Q: What does EAM (force field) give for Mo2Co (space group Fm-3m, no. 225) (remark: doubtful: the cell is unstable against strain in DFT)?
A: The G_Hill is 37.44 GPa, the Young's modulus (Voigt–Reuss–Hill average) is 104.2 GPa, the C11 is 218.8 GPa, the C12 is 130.6 GPa, the C44 is 33.57 GPa and the Poisson's ratio (Voigt–Reuss–Hill average) is 0.392.

Task: estimate the LDA result for ordered Sc0.5In0.5N (space group P4/mmm, no. 123) (-0.5% [110] uniaxial strain) (remark: doubtful).
Answer: electron effective mass 0.23 m₀

Task: estimate the HSEsol result for a nanosheet of TiSnS4 (under an in-plane biaxial strain of +2.4%).
Answer: calculated min. direct gap 1.475 eV

Q: What does HSE06@PBE give for ordered Cd0.75Zn0.25Se (space group P3m1, no. 156) (+1.5% shear deformation between [11-20] and [1-100])?
A: The calculated bandgap is 1.33 eV.